DFT results

| Crystal | Space group | Case | Method | Remark | Result | experimental value |
|---|---|---|---|---|---|---|
| AuGaAl | - | slab model of the (110) surface, ~11 Å thick, outermost Al replaced by Mg | WC | - | E_vac − EF 4.2 eV | - |
| TiGePTe2 | R3m | - | PBE+D3(BJ) | - | bulk modulus B 42 GPa | - |
| Sb2Se3 | No. 62 | two-dimensional (2D) nanosheet, N = 2 layers | PBEsol+D3(BJ) | - | CBM depth below vacuum 4.3 eV | Sb2Se3 (Pnma): electron affinity 4.15 eV |
| CdZnTe2 | I-42d | (110) surface, 11.1 Å film | GGA-PBEsol | - | avg. NN distance rNN 2.639 Å; slab thickness between the outermost nuclei 9.485 Å; shortest interatomic distance d_min 2.564 Å | - |
| ordered W0.5Mo0.5S1.5Se0.5 | No. 160 | Sb at the Se position (SbSe), at a (0001) biaxial strain of -1.5% (ordered structure's axes), site fraction 1/4 | HSE06 | doubtful | total spin moment ms of the cell 0.000 μB; highest spin moment of any atom 0.000 μB | - |
| PbSn2SSe2 | No. 164 | - | PBE+SOC | - | calculated Eg (direct) 0.282 eV | - |
| Ta3VZr4C4N4 | No. 156 | Mo at the Ta position (Mo_Ta), 1/6 substitution | r²SCAN | - | electronic density of states near the Fermi level (within about 0.4 eV) 0.558 states/eV per atom | - |
| TaPtS3Se | No. 6 | two-dimensional (2D) nanosheet, N = 2 layers | LDA | - | cleaving energy 0.4 J/m2 | - |
| pseudobrookite-type MgTi2O5 | - | (001)-oriented surface, 5.0 Å slab | rigid-ion Morse (force field) | - | surface energy σ 1.4 J/m2 | - |
| α-CaF2 | - | (111)-oriented surface, 12.5 Å slab | r²SCAN | - | calculated VBM–CBM gap 7.6 eV | bulk CaF2 (Fm-3m): band gap 12.1 eV |
| CoNi2O3 | P-3m1 | - | GGA-PBEsol | - | unit-cell parameter a 2.872 Å; c-axis lattice parameter 7.378 Å; density 7.068 g/cm^3; avg. NN distance rNN 2.060 Å; shortest interatomic distance d_min 2.049 Å | - |
| CaB6 | No. 221 | Sr at the Ca position (SrCa), 1/8 substitution | GGA-PBE | - | substitution energy E_sub -0.3 eV | - |